Task: estimate the HSE06 result for tetragonal Sc$_{2}$Ba$_{3}$O$_{5}$S(113) (space group P4/mmm, #123) (outermost layer half a plane of Sc$_{2}$S, subsurface 2 O, from the bulk band edges).
Answer: ionization potential 3.39 eV

Task: estimate the r2SCAN result for the (11-20) surface of Al4B6O15 (space group R3) (ending in O over Al, from the bulk band edges).
Answer: ionization potential 8.22 eV

Task: estimate the r2SCAN result for the (100) surface of Rb3AsO4 (space group Pnma) (ending in O over 2 Rb, from the bulk band edges).
Answer: ionization potential 5.56 eV

Task: estimate the r2SCAN result for rhombohedral BaMg$_{2}$P$_{2}$O$_{8}$(01-15) (space group R-3, #148) (outermost layer O, subsurface O, from the bulk band edges).
Answer: ionization potential 7.88 eV

Task: estimate the HSE06 result for cubic Cd$_{4}$TeSe$_{3}$(100) (space group P-43m, #215) (outermost layer half a plane of Cd, subsurface 2 Se, from the bulk band edges).
Answer: ionization potential 5.85 eV

Task: estimate the HSE06 result for the (10-1) surface of RbMnF4·H2O (space group C2/c) (ending in H over HO, from the bulk band edges).
Answer: ionization potential 7.28 eV

Q: What does r2SCAN give for hexagonal calcium monoaluminate(11-20) (outermost layer Ca$_{6}$O$_{6}$, subsurface O, from the bulk band edges)?
A: The ionization potential is 5.63 eV.

Q: What does r²SCAN+rVV10 give for cubic BiAuCaSr(111) (space group F-43m, #216) (outermost layer half a plane of Au, subsurface Sr, from the bulk band edges)?
A: The ionization potential is 2.82 eV.

Task: estimate the r2SCAN result for the (010) surface of WO3 (space group P212121) (ending in half a plane of WO over O, from the bulk band edges).
Answer: ionization potential 8.76 eV

Q: What does r2SCAN give for orthorhombic calcium selenate(010) (space group Cmce, #64) (outermost layer O, subsurface CaSeO$_{2}$, from the bulk band edges)?
A: The ionization potential is 8.28 eV.

Task: estimate the HSE06 result for the (001) surface of CsBi2Br7 (space group P-1) (ending in Br over Br and Bi, from the bulk band edges).
Answer: ionization potential 7.64 eV

Task: estimate the HSE06 result for the (10-10) surface of Ca5P3F (space group P63/mcm) (ending in P over Ca, from the bulk band edges).
Answer: ionization potential 4.10 eV